First-principles data

TM predicts that PdTe2 in No. 164 (-0.75% uniaxial deformation along [0001]) has an average DOS within approximately ±0.2 eV of the Fermi level of 0.484 states/eV per atom, a mean carrier speed at the Fermi energy of 6.501 10⁵ m/s, a ΔE vs. the undeformed cell of 0.225 meV atom⁻¹ and a uniaxial stress σ (positive in tension) of -0.331 GPa.
PBEsol gives HfCuZn in Immm an average DOS within approximately ±0.2 eV of the Fermi level of 0.586 states/eV per atom, a polycrystalline shear modulus in the Voigt-Reuss-Hill approximation of 51.22 GPa, a polycrystalline Young's modulus (Hill) of 135.7 GPa, a direction-averaged Drude plasma frequency of 5.268 eV, an orientationally averaged ρλ figure of merit of 9.641 10⁻¹⁶ Ω m² and a Poisson's ratio (Hill) of 0.324.
PBEsol predicts that Zn4Si in I4/m (on the lattice of Al4Si) has an average DOS within approximately ±0.2 eV of the Fermi level of 0.321 states/eV per atom, a direction-averaged Drude plasma frequency of 9.691 eV, a Drude ħω_p (ab-plane component) of 9.708 eV, a Drude plasma energy ħω_p along the c axis of 9.659 eV, an orientationally averaged ρλ figure of merit of 7.373 10⁻¹⁶ Ω m² and a product of resistivity and electron mean free path in the ab plane of 7.259 10⁻¹⁶ Ω m².
r²SCAN predicts that Ba2CaScSb2 in No. 115 has an average DOS within approximately ±0.2 eV of the Fermi level of 1.290 states/eV per atom.
OFR2 gives Ti2HfC in P63/mmc (on the lattice of Ti2AlC) an average DOS within approximately ±0.2 eV of the Fermi level of 0.590 states/eV per atom.
PBEsol predicts that WNi4 in I4/m (+2% uniaxial strain along [100], other dimensions held) has an average DOS within approximately ±0.2 eV of the Fermi level of 0.938 states/eV per atom, a ΔE vs. the undeformed cell of 5.028 meV atom⁻¹ and a uniaxial stress σ (positive in tension) of 7.013 GPa.
r²SCAN predicts that Ga5N3P2 in No. 160 has an average DOS within approximately ±0.2 eV of the Fermi level of 0.042 states/eV per atom.
r2SCAN+rVV10 predicts that ZrSnS3Te in No. 156 has an average DOS within approximately ±0.2 eV of the Fermi level of 0.135 states/eV per atom.